DFT results

When the (321) Nb12AlSiSb2 surface [#202] is calculated with DFT-PBEsol, the surface energy is 2.32 J/m2.
We ran DFT-r2SCAN on the (001) facet of tungsten nickel boride WNiB2 [#51] (spin polarisation off) and found that its surface energy is 2.02 J/m2.
When the (111) NaCl-type manganese telluride surface is calculated with r²SCAN+rVV10 (remark: may be polar), the surface energy is 1.40 J/m2.
We ran DFT-r2SCAN on the (201) beta-magnesium hydride surface [#205] and found that its surface energy is 0.58 J/m2.
We ran DFT-r2SCAN on the (10-12) KLa4Ti3NbO15 surface [#147] and found that its surface energy is 1.12 J/m2.
We ran DFT-PBEsol on the (111) Nb12AlGe2Sb surface [#202] and found that its surface energy is 1.99 J/m2.
We ran DFT-r2SCAN on the (031) surface of La3Mg2Ag3Cd [Amm2] and found that its surface energy is 0.94 J/m2.
We ran DFT-PBEsol on the (0001) intermetallic ScCuCd surface [#189] and found that its surface energy is 1.38 J/m2.
When the (100) facet of lithium cadmium germanide Li2CdGe [#216] is calculated with DFT-r2SCAN, the surface energy is 0.75 J/m2.
When the (102) facet of calcium palladium silicide CaPd2Si2 [#139] is calculated with DFT-r2SCAN, the surface energy is 1.18 J/m2.
We ran DFT-r2SCAN on the (113) surface of PrPd2Ag7 [P4/mmm] and found that its surface energy is 1.08 J/m2.
We ran r²SCAN+rVV10 on the (100) rock-salt potassium chloride surface and found that its surface energy is 0.21 J/m2. In the lab, it shows a surface energy of 0.11 J/m² ((100) face, 298 K).
We ran DFT-PBEsol on the (100) surface of Nb12AlGe2Te [Fm-3] and found that its surface energy is 2.29 J/m2.
When the (40-1) surface of Ac3Cu2Ge4 [C2/m] is calculated with DFT-r2SCAN, the surface energy is 0.95 J/m2.
We ran DFT-r2SCAN on the (11-21) intermetallic LaAuCd surface [#189] and found that its surface energy is 0.90 J/m2.